{"compound": "InGaZnO4 in the amorphous phase", "system": "In atom (with a share of the trapped electrons; neighbours O at 2.20, 2.25, 2.41 and 2.44 Å; nearest metal Zn at 2.67 Å; 2.06 Å from the defect) at an O vacancy holding one H (charge -1; as H on metal; the missing O was bonded to 2 In, 1 Ga and 1 Zn; nearest metals In at 2.1 Å, Ga at 2.1 Å, Zn at 2.2 Å, In at 2.3 Å and Zn at 3.3 Å)", "method": "r2SCAN", "remark": "such values missed their lab check, which had only other elements; a learned potential made the glass; it may ionize in a larger cell; metals trap two of the electrons, and in HSE06 such forms are almost never as stable as charge +1", "QCC C_Q for In-115 [MHz]": -261, "electric field gradient asymmetry parameter": 0.58}
{"compound": "amorphous In-Ga oxide (In:Ga = 1:1)", "system": "In atom (bonded to 6 O; 3.85 Å from the defect) at an O vacancy holding two H (charge 0; as two H on metals; the missing O was bonded to 1 In and 2 Ga; nearest metals Ga at 1.9 Å, Ga at 2.0 Å, In at 2.2 Å, In at 3.2 Å and Ga at 3.2 Å)", "method": "r2SCAN", "remark": "such values missed their lab check, which had only other elements; a learned potential made the glass", "QCC C_Q for In-115 [MHz]": 126, "electric field gradient asymmetry parameter": 0.76}